1. InGaZnO4 (space group P2/m), Al on Ga's site next to interstitial F, Ga and Zn ordered in rows, charge +2, spin 3/2, about C1 symmetry, nucleus: In with 6 O at 2.13 to 2.27 Å, 3.31 Å from the atom with the most spin: PBEsol on HSE06 geometries (remark: the isotropic part lacks core polarization) A_iso(¹¹⁵In) -5.77 MHz, b(¹¹⁵In) (A∥ = a + 2b) -0.15 MHz
2. bixbyite In2O3 (space group Ia-3), vacancy of In, charge +2, spin 3/2, on the In site with 6 O at a mean 2.19 Å, about C2 symmetry, nucleus: In with 6 O at 2.13 to 2.20 Å, 2.17 Å from the atom with the most spin, mean of 2 alike: r²SCAN on HSE06 geometries (remark: a lower, rearranged state exists; the state is in doubt; the ground state is unsure; the isotropic part lacks core polarization) A_iso(¹¹⁵In) -45.8 MHz, b(¹¹⁵In) (A∥ = a + 2b) 0.33 MHz